1. orthorhombic Al6Ag6WMoTi2 (Fmmm): rMS-RPBEl (remark: doubtful: it includes the strain energy of another functional's geometry) mixing energy relative to TiMoAg3Al3 and TiWAg3Al3 in the Pmmm structure -0.345 meV/atom